Crystal & Case & Theory & Remark & Length of the shortest adsorbate-to-surface F-Ti bond [Å] \\
\hline
F2 on bare TiN(111) (Ti termination) & coverage 1.08 per nm², reacted: split into 2 × F (on Ti), 1 F-F bond opened & rev-vdW-DF2 & the program warned about an electronic state & 2.12 \\